First-principles data

Formula; Symmetry; Case; Theory; E_ad of F using r²SCAN [eV]
tetragonal Mn₂AlSi; I4/mmm, No. 139; (112) surface; r2SCAN; -1.48
rhombohedral Ti₃Pt₂C₂; R-3m, No. 166; (11-20) surface, slab: large; r2SCAN; -2.83
orthorhombic CoSnTe; Pbca, No. 61; slab: large; r2SCAN; -0.20
MnP-type molybdenum monoarsenide; -; (101) surface, slab: large; r2SCAN; -1.23
tetragonal Fe₃Au₂; I4/mmm, No. 139; (001) surface, slab: large; r2SCAN; 0.38
FeNiB2; Pmmn; (111) surface, slab: large; r2SCAN; -0.97
orthorhombic TiSbTe; Immm, No. 71; (011) surface, slab: large; r2SCAN; -0.83
Ti3MoGe4Sb4; C2/m; (001) surface, slab: large; r2SCAN; -0.61
tetragonal Pt₂AuAl; P4/nmm, No. 129; (001) surface; r2SCAN; 0.80
Mo2IrPt; Pmma; (001) surface, slab: large; r2SCAN; -0.68
Ni5Pt3; Immm; (114) surface; r2SCAN; -0.50
NbSi2; C222; (312) surface, slab: large; r2SCAN; -1.93
rhombohedral NiCo₃Sn₆Te₆; R-3, No. 148; (10-11) surface, slab: large; r2SCAN; -0.93
tetragonal Co₈Al; I4/mmm, No. 139; (301) surface; r2SCAN; -1.11
tetragonal Ta₄BeSi₃As₄; P-4m2, No. 115; (001) surface; r2SCAN; -0.04
orthorhombic Fe₈AuB₈; Immm, No. 71; (001) surface; r2SCAN; -0.43
tetragonal Cu₆TaO₈; I422, No. 97; (100) surface; r2SCAN; -0.23
rhombohedral Pt₂Hf₇N₆; R-3m, No. 166; (11-20) surface, slab: large; r2SCAN; -3.42
cubic Co₃CuAl₄; Im-3m, No. 229; (110) surface, slab: large; r2SCAN; -1.19
cubic FeOs; Pm-3m, No. 221; (110) surface, slab: large; r2SCAN; -0.66
hexagonal Mo₅N₉; P-6m2, No. 187; (0001) surface, slab: large; r2SCAN; 1.18
orthorhombic TiAu; Cmcm, No. 63; (111) surface; r2SCAN; -1.96
rhombohedral Ru₃Rh; R-3m, No. 166; (0001) surface; r2SCAN; -0.03
trigonal diiron silicide (Fe₂Si); P-3m1, No. 164; (0001) surface; r2SCAN; -0.94